First-principles data

- fluorinated monoclinic HfO2(-111), with 18.3 F per nm², one impact of a neutral 75 eV Ar atom, incident along the normal, aimed at a point 0.1 Å from the middle of the widest gap between the top atoms, on a line that passes 1.73 Å from F 1.0 Å above the top and 1.85 Å from F 0.3 Å above the top, slab at 0 K, depths below the host's highest atom, negative above it: r2SCAN molecular dynamics (remark: one trajectory, not a mean) projectile depth at 0.7 fs -3.90 Å, projectile depth at 4.1 fs -3.25 Å, projectile depth at 7.5 fs -2.60 Å, projectile depth at 11 fs -1.95 Å, projectile depth at 14.5 fs -1.31 Å, projectile depth at 19.5 fs -0.67 Å
- adsorbate-free Al(100), one impact of a neutral 50 eV Ar atom, arriving at 90° to the surface plane, directed at a point 0.1 Å from the highest aluminum atom, line of approach 0.10 Å from top Al and 1.90 Å from Al 2.1 Å down from the top, target at 0 K, as the force on the impinging particle reaches its maximum: r2SCAN molecular dynamics (remark: the slab is thin for this impact; one trajectory, not a mean) projectile depth below the topmost host atom (negative if above) -1.16 Å
- clean (100) surface of silicon with buckled dimers in a p(2×2) arrangement, one impact of a neutral 25 eV Br atom, normal incidence, impact parameters 1.79 Å to top-layer Si and 0.84 Å to Si at depth 1.4 Å, slab at 0 K, depth measured from the topmost host atom, positive inward: r2SCAN molecular dynamics (remark: one trajectory, not a mean) projectile depth at 41.1 fs -0.37 Å, projectile depth at 50.6 fs 0.24 Å, projectile depth at 166.2 fs 3.06 Å, projectile depth at 361.2 fs 2.18 Å, projectile depth at 511.2 fs -0.05 Å, projectile depth at 694.2 fs -2.73 Å